First-principles data

crystal	space group	system	method	calculated Eg [eV]
SnSi3	#115	+3% uniaxial strain along [100]	revM11	4.4
Cs2AuBr	#123	-	HSE	2.6